formula  space group  case  method  remark  result
polar orthorhombic Hf$_{0.5}$Zr$_{0.5}$O$_2$ (space group Pca2_1) with 6.25% of the cations replaced by La and 6.25% by Ta  -  σ = 0, single SQS configuration, Hf$_{14}$Zr$_{14}$La$_2$Ta$_2$O$_{64}$  r2SCAN+rVV10  -  mean Bader charge of La 2.15 e; mean Bader charge of Hf 2.73 e; mean Bader charge of Zr 2.69 e; mean Bader charge of Ta 3.03 e; mean Bader charge of O -1.35 e
NbNiSi  Pnma  r2SCAN structure, axes b < a < c  r2SCAN+SOC + Boltzmann transport with a constant mean free path  the same calculation in r2SCAN missed its lab check; a component's sign depends on the scattering that is assumed  ordinary weak-field Hall coefficient at 295 K (negative if electron-like) (field along a) 1.28 ×10⁻¹⁰ m³/C; ordinary weak-field Hall coefficient at 295 K (negative if electron-like) (field along b) -1.76 ×10⁻¹⁰ m³/C; ordinary weak-field Hall coefficient at 295 K (negative if electron-like) (field along c) -4.28 ×10⁻¹⁰ m³/C; ordinary weak-field Hall coefficient at 295 K (negative if electron-like) (averaged over directions) -1.58 ×10⁻¹⁰ m³/C
MoOF$_4$* → MoF$_4$* + O* on Mo(110)  -  -  rev-vdW-DF2  this method puts whole depositions too far uphill  reaction energy (each species adsorbed separately) -0.93 eV
amorphous InGaZnO4  -  metal with the most spin at an O vacancy (charge +1)  HSE06 on r2SCAN geometries  not checked against measurements; a learned potential made the glass; the isotropic part lacks core polarization; such forms are almost never the stable ones; some sites may ionize in a larger cell  isotropic ⁶⁷Zn hyperfine coupling (mean over 4 sites where that is Zn) 444 MHz; isotropic ⁶⁷Zn hyperfine coupling (lowest of 4 sites where that is Zn) 305 MHz; isotropic ⁶⁷Zn hyperfine coupling (highest of 4 sites where that is Zn) 755 MHz; scatter (1σ) of the isotropic ⁶⁷Zn hyperfine coupling (over 4 sites where that is Zn) 209 MHz
Ir2Si-terminated MnP-type IrSi(101) / 7 atomic planes of Ta-terminated rock-salt TaN(111) / Ir2Si-terminated MnP-type IrSi(101) junction  -  written from the bottom layer up, lattice-matched with 4:12:4 surface cells, strains up to 3.1%, close-packed rows misoriented by 13° at the lower interface and 13° at the upper, upper lead in the same crystal orientation as the lower  DFT-r2SCAN  an idealized interface; a layer is distorted or partly rebuilt; a lower structure may exist  interlayer spacing (between the lower IrSi and the TaN) 2.16 Å; shortest Si-N distance (between the lower IrSi and the TaN) 3.46 Å; shortest Si-Ta distance (between the lower IrSi and the TaN) 2.71 Å; shortest Ir-N distance (between the lower IrSi and the TaN) 3.33 Å; shortest Ir-Ta distance (between the lower IrSi and the TaN) 2.60 Å
freestanding rutile-type SnO$_2$ (P42/mnm) nanosheet with (001) faces and a thickness of 5 cation layers  -  bare surfaces  HSE06 on r2SCAN+rVV10 geometries  not checked against measurements; the k-mesh can miss a band edge  electron affinity (from the bulk band edge, mean of both faces) 4.64 eV
a-InGaZnO (In:Ga:Zn = 1:3:2)  -  Ga atom (with a share of the trapped electrons; neighbours O at 1.94, 1.97 and 1.98 Å; nearest metal Zn at 2.46 Å; 1.47 Å from the defect) at an O vacancy (charge 0; the missing O was bonded to 1 In, 1 Ga and 2 Zn; nearest metals Ga at 1.5 Å, Zn at 1.5 Å, Zn at 2.3 Å, In at 2.7 Å and Ga at 3.4 Å)  LAK on r2SCAN geometries  such values missed their lab check; a learned potential made the glass  quadrupole coupling C_Q of ⁷¹Ga -27.5 MHz; field-gradient asymmetry η 0.41
gas-phase dissociative electron attachment e⁻ + SiMe2(NHMe) → SiMe2⁻ + NHMe  -  -  ωB97M-V//ωB97X-D3(BJ)  not checked against measurements  thermochemical threshold energy at 0 K 2.71 eV
HfZrO$_4$ (hafnium zirconium oxide)  Pc  $\mathrm{Si_{Hf}}$–$\mathrm{O_{i}}$, polar orthorhombic phase, Hf and Zr in alternate (001) planes, charge 0, C1 symmetry, local vibrational mode: the only one, mainly a stretch of O-O  DFT-r2SCAN  the structure may be metastable in r2SCAN  share of the mode's kinetic energy (on the defect's O) 0.53; share of the mode's kinetic energy (on an O 1.43 Å from the defect's O) 0.45
molybdenite (MoS$_2$)  P6$_3$/mmc  $\mathrm{Al_{i}}$ defect  DFT-HSE06  -  distance from the Al atom to its nearest neighbour, S (charge +3) 2.39 Å; distance from the Al atom to its nearest neighbour, S (charge +1) 2.43 Å
gaseous GeBrI2⁻  -  singlet, anion of: bromodiiodogermyl radical  ωB97X-D3(BJ)  -  Ge-Br distance 2.436 Å; Ge-I distance (center to ligand) 2.642 Å; smallest Br-Ge-I angle 97 degrees; largest Br-Ge-I angle 98 degrees; I-Ge-I angle 98 degrees
wurtzite AlN doped with 16.7% Y on the cation sites  -  (0001)-oriented film at -2% biaxial strain, single Al$_{40}$Y$_8$N$_{48}$ special quasirandom structure  r2SCAN+rVV10  -  effective coordination number of Al 4.0; mean bond length of Al 1.891 Å; effective coordination number of Y 4.0; mean bond length of Y 2.189 Å; effective coordination number of N 3.7; mean bond length of N 1.907 Å
elementary reaction SiF$_4$* → SiF$_3$* + F* on Si-terminated MoSi$_2$(112) (tetragonal phase) at a preadsorbed Si coverage of 7.3 nm⁻²  -  1.24 nm² surface supercell  r2SCAN+rVV10//rev-vdW-DF2  not checked against measurements; the surface itself rearranges; the layer rearranges into a lower form than its reference; the search may have missed a lower arrangement of the layer  reaction energy (each species adsorbed separately) -0.90 eV
H_i in a-In-Ga-Zn-O (In:Ga:Zn = 4:2:3)  -  -  HISS  a learned potential made the glass; not checked against measurements  standard deviation over sites of the transition level (+1/-1, counting only the hydride at -1) 0.25 eV
the gas-phase reaction Si(NEt2)(OMe)3 → SiH(OMe)3 + EtN=CHMe  -  -  r2SCAN-D4//PBE0-D3(BJ)  not checked against measurements  activation enthalpy at 298 K (one step) 282.2 kJ/mol
a-SiO$_2$ (4.1 OH/nm²)  -  reaction O-H* + TaCl5 → O-TaCl4* + HCl at a full inhibitor layer of (dimethylamino)trimethylsilane (bound by SiMe3(NMe2) + H* → SiC3H9* + C2H7N; 2.8 per nm²), less one molecule per cell,, surface cell area 1.45 nm², p = 10 Pa  transition-state theory on r2SCAN+rVV10  not checked against measurements; one patch of a glass that a learned potential made; the slab has a lower form; with estimated vibrations  log10 of the rate constant of desorption of the gaseous product in s⁻¹ (400 °C) 11.5; log10 of the reaction probability per collision (400 °C) -4.4
amorphous indium zinc oxide with an atomic In:Zn ratio of 1:3  -  O atom (bonded to 1 In and 4 Zn; to 1 In and 3 Zn without the defect; 3.38 Å from the defect) at an O vacancy holding one H (charge -1; as H on metal; the missing O was bonded to 1 In and 3 Zn; nearest metals Zn at 1.9 Å, Zn at 2.0 Å, Zn at 2.1 Å, In at 2.1 Å and Zn at 3.0 Å)  DFT-r2SCAN  such values missed their lab check; a learned potential made the glass; it may ionize in a larger cell; metals trap two of the electrons, and in HSE06 such forms are almost never as stable as charge +1  quadrupole coupling C_Q of ¹⁷O -1.85 MHz; field-gradient asymmetry η 0.69
polar orthorhombic (Pca21) Hf0.5Zr0.5O2 with Ga on 3.12% of the cation sites, Sc on 3.12% of the cation sites and compensating vacancies on 1.56% of the O sites  -  stress-free, one quasi-random Hf15Zr15GaScO63 cell, uniform polarization reversal through the tetragonal structure  DFT-r2SCAN  not checked against measurements  switching barrier 51.8 meV per formula unit; energy of the reversed state relative to the start, with the dopants left in place 30.3 meV per formula unit; spontaneous polarization (half the charge switched along c) 46.2 μC/cm²
initially bare GaN(10-10), after replacing 2.0 N per nm² by 3 Cl each  -  surface unit cell of 0.99 nm²  r2SCAN+rVV10  -  mean Bader charge before the modification (surface Ga bonded to 1 Cl of the added atoms) 1.60 e; mean Bader charge after the modification (surface Ga bonded to 1 Cl of the added atoms) 1.67 e; mean length of the intact back bonds to N before the modification (surface Ga bonded to 1 Cl of the added atoms) 1.906 Å; mean length of the intact back bonds to N after the modification (surface Ga bonded to 1 Cl of the added atoms) 1.947 Å
zinc-blende SiGe  F-43m  $\mathrm{V_{Si}}$–$\mathrm{H_{i}}$, an ordered alloy, charge 0, spin 1/2, about Cs symmetry, nucleus: Ge with 3 Si at 2.40 to 2.50 Å and 1 H at 2.75 Å, 3.71 Å from the atom with the most spin, mean of 2 alike  DD-PBE0 on HSE06 geometries  -  net spin on the atom (in its Voronoi cell) 0.033 electrons
otherwise clean Si(001)-2×1  -  reaction AsH2* → AsH* + H* (decomposition of an adsorbed fragment; the group's H moves to a surface Si atom that is bonded to its site, and its As atom bonds to a surface Si atom that is bonded to its site) at neighbouring atoms of two dimers in one row (Si-AsH2 and Si-H), 2.36 nm² cell  HSE06-D3(BJ)//r2SCAN+rVV10  not checked against measurements; the reference surface isn't in its lowest form  reaction energy (to the product, at the best site found) -1.33 eV
a-InGaZnO (In:Ga:Zn = 2:2:1)  -  In atom (bonded to 6 O at 2.07 to 2.31 Å), quenched, defect-free, sample ID 2  r2SCAN with semicore states  such values missed their lab check, which had only other elements; a learned potential made the glass  quadrupole coupling C_Q of ¹¹⁵In 168 MHz
bixbyite In$_2$O$_3$  Ia-3  $\mathrm{N_{O}}$–$\mathrm{N_{O}}$, most stable geometry for each charge state  DFT-r2SCAN  the supercell may bias an open shell's anisotropy; not checked against measurements  slope of the formation energy with tensile biaxial strain in the (001) plane (charge +1, Fermi level at the valence band top, minimum over orientations) -110 meV/%; slope of the formation energy with tensile biaxial strain in the (001) plane (charge +1, Fermi level at the valence band top, maximum over orientations) 50 meV/%; slope of the formation energy with tensile strain under uniaxial stress along [110] (charge +1, Fermi level at the valence band top, minimum over orientations) -37 meV/%; slope of the formation energy with tensile strain under uniaxial stress along [110] (charge +1, Fermi level at the valence band top, maximum over orientations) 59 meV/%
Ru(0001) (clean surface)  -  reaction RuO4 → RuO3* + O*, surface cell area 1.01 nm², p = 10 Pa  transition-state theory on rev-vdW-DF2//r2SCAN+rVV10  this method missed its lab check on sticking probabilities; a higher saddle may lie on the way; a lower, reacted state exists; its electronic state is in doubt; other bonds change too; the path was followed in a higher electronic state  log10 of the net rate per site in s⁻¹, ignoring competing reactions (150 °C) 4.3; log10 of the net rate per site in s⁻¹, ignoring competing reactions (250 °C) 4.3; log10 of the net rate per site in s⁻¹, ignoring competing reactions (350 °C) 4.2; log10 of the net rate per site in s⁻¹, ignoring competing reactions (450 °C) 4.1